Computed values

r2SCAN ΔSCF on r2SCAN+rVV10 geometries gives a surface Hf atom (bonded to 6 O, and to O of the adsorbate; 1.1 Å below the adsorbate-free surface's top heavy atom) beside adsorbed atomic O on hydroxylated (001) face of monoclinic-phase HfO₂ bearing 7.6 bridging OH groups per square nanometer (surface coverage 0.95 nm⁻²) (remark: its lab check passed, but had no case like this; its calibration, in a metal, may not carry over; less sure for a transition metal in a compound) a core-level Hf 4f7/2 binding energy (from the vacuum level of the adsorbate-free surface, calibrated to one measured line) of 21.51 eV.